{"compound": "am-SiO2 with a surface concentration of 4.1 Si-CH3 moieties per nm²", "system": "C atom (in a molecule with no bond to the surface; bonded to 2 H, O and C; one of 4 alike) of intact adsorbed Si(OEt)4, surface coverage 0.69 nm⁻²", "method": "r²SCAN ΔSCF on r²SCAN+rVV10 geometries", "remark": "its lab check passed, but had no case like this; one small patch, and a learned potential made the glass", "C 1s core ionization energy (relative to the vacuum level of the surface with no adsorbate, calibrated using one experimental peak) [eV]": 290.98}